Simulation summary

r²SCAN+rVV10 predicts that Na3Ni10O20 in P-1 (remark: the magnetic order is undecided) has a magnetic moment of 0.03 μB/atom.
r2SCAN meta-GGA predicts that IrNi in P6_3/mmc, hexagonal has a formation energy from the elements of 0.04 eV atom⁻¹.
the learned potential PET-MAD, at its own relaxed structure and not DFT's gives HgTl2F6 in P4_2/mmc, tetragonal a V_atom (MLIP) of 19.46 Å³/atom, a ML-potential formation energy E_form of -1.799 eV atom⁻¹ and a ΔE above competing phases (ML potential) of 30 meV per atom.
r2SCAN meta-GGA gives Cr2Mn3S8 in Imm2, orthorhombic a theoretical band-gap energy of 0.00 eV.
optB88-vdW gives SrGe2Br6 in R3, rhombohedral a monolayer ionization potential of 6.41 eV, a vacuum level offset ΔE_vac between the two sides of an isolated layer of 1.46 eV, an areal magnetization of an isolated monolayer of 0 μB per nm² and an E_exfol of 21.6 meV Å⁻².
r2SCAN meta-GGA predicts that Bi3Sn5Li4 in R3m, rhombohedral has a ρ_calc of 6.31 g/cm³, a crystal binding energy relative to isolated atoms of 2.68 eV atom⁻¹ and a D(E_F) of 0.14 per eV per atom.
r2SCAN meta-GGA predicts that Hf2TeO6 in C2/c, monoclinic has an electronic dielectric permittivity ε_el (r2SCAN meta-GGA) of 4.95.
r²SCAN+U gives CrHg2O4 in Fd-3m, cubic a ρ_calc of 8.31 g/cm³ and a D(E_F) of 0.228 per eV per atom.
Experiment gives Sr2Fe2O5 (Ima2) a formation enthalpy of -509.6 kcal/mol (298 K). r²SCAN+U gives Sr2Fe2O5 in I4/mmm a formation energy from the elements of -2.28 eV atom⁻¹.
r2SCAN meta-GGA gives Ni4HfCaSi4 in P4/mmm, tetragonal a ρ_calc of 6.62 g/cm³, a formation energy with respect to competing phases of 15 meV per atom, a crystal binding energy relative to isolated atoms of 5.27 eV atom⁻¹ and a D(E_F) of 0.51 per eV per atom.
r2SCAN meta-GGA gives Mn6Th4Ge4C3 in C2/m, monoclinic a volume of 18.1 Å³/atom.
In experiments on Au2O3 (Fdd2), the density is 11.33 g/cm³. r2SCAN meta-GGA gives gold sesquioxide in Fdd2, orthorhombic a ρ_calc of 11.08 g/cm³, a formation energy with respect to competing phases of -46 meV per atom and a crystal binding energy relative to isolated atoms of 3.22 eV atom⁻¹.